Computed values

the aqueous cleavage of the Sn-O bond of Sn(OH)3-OSn(OH)3 (a cluster model of SnO2) by HF, no further explicit waters, etchant at 1 mol/L, a path on which the metal first binds the new group; PBE0-D3(BJ)/SMD//B3LYP-D4 (remark: this method missed its lab check; the change with temperature is unreliable; the metal has fewer neighbors than in many solids, so may react far more easily than its film; the metal may hold too few waters; ωB97M-V's barriers on metals are below measured ones; forms with a further bridge, which can be much lower, were left out); log10 of the pseudo-first-order Eyring rate constant per bond in s⁻¹ at 80 °C and 1 mol/L etchant: 4.0
the aqueous cleavage of the Si-H bond of SiH(SiH3)2-H (a cluster model of silicon) by OH⁻, 2 further explicit waters, etchant at 1 mol/L, associative path; PBE0-D3(BJ)/SMD//B3LYP-D4 (remark: this method missed its lab check; the change with temperature is unreliable; rough, as its top isn't a saddle); log10 of the pseudo-first-order Eyring rate constant per bond in s⁻¹ at 80 °C and 1 mol/L etchant: 2.0
Nb–N bond scission by H3PO4(aq) in the NbO(OH)2-NHNbO(OH)2 cluster model of an oxidized Nb nitride surface, 3 further explicit waters, etchant at 1 mol/L, a path on which the metal first binds the new group; ωB97M-V/C-PCM//B3LYP-D4 (remark: this method missed its lab check; the change with temperature is unreliable; another path, with a much lower barrier, may be taken instead; the metal has fewer neighbors than in many solids, so may react far more easily than its film; the metal may hold too few waters; ωB97M-V's barriers on metals are below measured ones; forms with a further bridge, which can be much lower, were left out); log10 of the pseudo-first-order Eyring rate constant per bond in s⁻¹ at 80 °C and 1 mol/L etchant: 8.9; log10 of the pseudo-first-order Eyring rate constant per bond in s⁻¹ at 160 °C and 1 mol/L etchant: 9.7
aqueous cleavage of the Ti-N bond of Ti(OOH)(OH)2-NHTi(OH)3 (a cluster model of titanium nitride in peroxide) by H3PO4, 3 further explicit waters, etchant at 1 mol/L, a path on which the metal first binds the new group; PBE0-D3(BJ)/SMD//B3LYP-D4 (remark: this method missed its lab check; the change with temperature is unreliable; the metal has fewer neighbors than in many solids, so may react far more easily than its film; the metal may hold too few waters; ωB97M-V's barriers on metals are below measured ones; forms with a further bridge, which can be much lower, were left out); log10 of the pseudo-first-order Eyring rate constant per bond in s⁻¹ at 80 °C and 1 mol/L etchant: 6.6; log10 of the pseudo-first-order Eyring rate constant per bond in s⁻¹ at 160 °C and 1 mol/L etchant: 6.1
Si–Br bond rupture in liquid water by H2O attack on SiH2(SiH3)–Br (a model cluster for halogen-etched Si), 3 further explicit waters, in pure water, associative path; LC-ωPBE-D3(BJ)/SMD//B3LYP-D4 (remark: this method missed its lab check; the change with temperature is unreliable; rough, as its top isn't a saddle); log10 of the reaction rate per bond in 1/s from the Eyring equation for pure water at 80 °C: 8.1; log10 of the reaction rate per bond in 1/s from the Eyring equation for pure water at 160 °C: 7.8
wet-etch reaction in which aqueous F⁻ breaks the Si-Si bond of silicon modeled as a Si(SiH3)3-SiH3 cluster, 3 further explicit waters, etchant at 1 mol/L, direct path with no adduct; r²SCAN-D4/SMD//B3LYP-D4 (remark: this method missed its lab check; the change with temperature is unreliable); log10 of the pseudo-first-order Eyring rate constant per bond in s⁻¹ at 80 °C and 1 mol/L etchant: -8.3
aqueous cleavage of the Si-H bond of Si-H at a corner of a ten-atom cage cut from silicon and capped with H, as on a (111) face (a cluster model of silicon) by water, 3 further explicit waters, in pure water, associative path; r²SCAN-D4/SMD//B3LYP-D4 (remark: this method missed its lab check; the change with temperature is unreliable); log10 of the reaction rate per bond in 1/s from the Eyring equation for pure water at 80 °C: -7.1; log10 of the reaction rate per bond in 1/s from the Eyring equation for pure water at 160 °C: -5.0
Si-C bond-breaking step in wet etching of low-k OSG (modeled by the SiF3-CH3 cluster) by aqueous F⁻, 1 further explicit water, etchant at 1 mol/L, associative path; r²SCAN-D4/SMD//B3LYP-D4 (remark: this method missed its lab check; the change with temperature is unreliable; with so few waters the separated reactants lie too high, so the etchant seems too reactive); log10 of the pseudo-first-order Eyring rate constant per bond in s⁻¹ at 80 °C and 1 mol/L etchant: -4.5
oxidation of the Ga–P bond in the GaP cluster model Ga(OH)2(H2O)-PH2 by HO2⁻ in water, 3 further explicit waters, etchant at 1 mol/L, multistep oxidation; PBE0-D3(BJ)/SMD//B3LYP-D4 (remark: this method missed its lab check; the change with temperature is unreliable; B3LYP-D4 and ωB97M-V disagree, so the saddle may be misplaced; the metal has fewer neighbors than in many solids, so may react far more easily than its film; the metal may hold too few waters; ωB97M-V's barriers on metals are below measured ones); log10 of the pseudo-first-order Eyring rate constant per bond in s⁻¹ at 80 °C and 1 mol/L etchant: -0.1
the aqueous cleavage of the Hf-N bond of Hf(OH)3-NH2 (a cluster model of the oxidised surface of a nitride of Hf) by HF2⁻, 3 further explicit waters, etchant at 1 mol/L, a path on which the metal first binds the new group; PBE0-D3(BJ)/SMD//B3LYP-D4 (remark: this method missed its lab check; the change with temperature is unreliable; the metal has fewer neighbors than in many solids, so may react far more easily than its film; the metal may hold too few waters; ωB97M-V's barriers on metals are below measured ones); log10 of the pseudo-first-order Eyring rate constant per bond in s⁻¹ at 80 °C and 1 mol/L etchant: 5.3
Si–O bond-breaking reaction of the OH⁻ anion with the silylated oxide or low-κ film model cluster Si(CH3)3-OSi(OH)3 in water, 3 further explicit waters, etchant at 1 mol/L, associative path; DLPNO-CCSD(T)/CBS//B3LYP-D4 plus ωB97M-V/SMD solvation (remark: this method missed its lab check; the change with temperature is unreliable); log10 of the pseudo-first-order Eyring rate constant per bond in s⁻¹ at 80 °C and 1 mol/L etchant: 0.0
aqueous wet-etch step in which water, with help from H3PO4, breaks the Si-O bond of the low-k OSG model Si(CH3)(OH)2-OSiH3, 3 further explicit waters, etchant at 1 mol/L, associative path; PBE0-D3(BJ)/SMD//B3LYP-D4 (remark: this method missed its lab check; the change with temperature is unreliable); log10 of the pseudo-first-order Eyring rate constant per bond in s⁻¹ at 80 °C and 1 mol/L etchant: -2.4; log10 of the pseudo-first-order Eyring rate constant per bond in s⁻¹ at 160 °C and 1 mol/L etchant: -1.3
the aqueous cleavage of the Si-Si bond of Si(SiH3)2(OH)-SiH3 (a cluster model of silicon) by two HF, 3 further explicit waters, etchant at 1 mol/L, its parts already together, associative path; r²SCAN-D4/SMD//B3LYP-D4 (remark: this method missed its lab check; the change with temperature is unreliable); per-bond log10 TST rate (rate in s⁻¹) for 1 M preassociated etchant at T = 80 °C: -4.2
aqueous oxidation of the Si-Si bond of Si(SiH3)(PH2)(OH)-SiH3 (a cluster model of silicon with phosphorus) by HO2⁻, 3 further explicit waters, etchant at 1 mol/L, multistep oxidation; LC-ωPBE-D3(BJ)/SMD//B3LYP-D4 (remark: this method missed its lab check; the change with temperature is unreliable); log10 of the pseudo-first-order Eyring rate constant per bond in s⁻¹ at 80 °C and 1 mol/L etchant: 3.6
Si-Br bond scission by HF in the halogen-etched Si model cluster Si(SiH3)3-Br in water, 2 further explicit waters, etchant at 1 mol/L, associative path; ωB97M-V/C-PCM//B3LYP-D4 (remark: this method missed its lab check; the change with temperature is unreliable); log10 of the pseudo-first-order Eyring rate constant per bond in s⁻¹ at 80 °C and 1 mol/L etchant: 2.7
the aqueous oxidation of the Ge-H bond of GeH2(SiH3)-H (a cluster model of SiGe) by HO2⁻, 3 further explicit waters, etchant at 1 mol/L, one-step oxidation; PBE0-D3(BJ)/SMD//B3LYP-D4 (remark: this method missed its lab check; the change with temperature is unreliable; B3LYP-D4 and ωB97M-V disagree, so the saddle may be misplaced; ωB97M-V's barriers for Ge and SiGe are far above those from measured etch rates); log10 of the pseudo-first-order Eyring rate constant per bond in s⁻¹ at 80 °C and 1 mol/L etchant: -5.0